| Compound | Symmetry | System | Functional | Remark | Substitution energy [eV] |
|---|---|---|---|---|---|
| Y2CuNi3Ge4 | P-4m2 | As_Ge center (site 2 of 3), 1 in every 12 substituted | HSE06 | - | -0.13 |
| zircon-type LuVO4 | I41/amd | Au substituting for V, 1 in 8 | r2SCAN+rVV10 | - | 12.66 |
| LiZrPdAl | F-43m | Mg_Li center, 1 in every 8 substituted | rev-vdW-DF2 | - | 1.05 |
| alpha-Co2Si | - | Sn_Co center (site 1 of 2), 1 in every 16 substituted | r2SCAN | doubtful: it includes the strain energy of another functional's geometry | 2.47 |
| Pt4Ni4Ge5Si3 | Cm | Co_Ni center (next to 3 Ge and 3 Si), 1 in every 8 substituted | PBEsol | - | -0.13 |
| RuRhPt2Al4 | P4mm | Au_Ru center, 1 in every 4 substituted | optB88-vdW | doubtful: it includes the strain energy of another functional's geometry | 1.32 |
| Ga4Te3S | P-3m1 | Zn_Ga center (site 2 of 4), 1 in every 24 substituted | HSE06+D3(BJ) | doubtful: it includes the strain energy of another functional's geometry | 0.86 |
| Ti2SiSb3 | P-4m2 | Cd substituting for Sb (9-fold site), 1 in 12 | rMS-RPBEl | doubtful: it includes the strain energy of another functional's geometry | 1.23 |
| zincblende AlN | - | Zr_Al center, 1 in every 27 substituted | PET-OMat-S (machine-learned potential) | - | 0.73 |
| ZrIrPt2 | P4/mmm | Na_Zr center, 1 in every 8 substituted | HSE06 | - | 4.42 |
| B2 CoAl | Pm-3m | Pb substituting for Al, 1 in 16 | LDA | doubtful: it includes the strain energy of another functional's geometry | 3.68 |
| alpha-As2Te3 | C2/m | Fe_Te center (site 3 of 3), 1 in every 18 substituted | HSE06 | doubtful: it includes the strain energy of another functional's geometry | 1.86 |
| Co2HfSi2 | I4/mmm | Au_Si center, 1 in every 10 substituted | PBEsol | - | 2.63 |
| LaAu2Ge2 | I4/mmm | Ag substituting for Au, 1 in 10 | HSE06 | - | 0.26 |
| Ba3Pd2Zn4 | C2/m | Ni_Zn center (next to 1 Pd and 2 Zn), 1 in every 12 substituted | r2SCAN | - | 0.49 |
| HfTiNiSi2 | I-4m2 | Zr_Hf center, 1 in every 5 substituted | r2SCAN+rVV10 | - | -0.36 |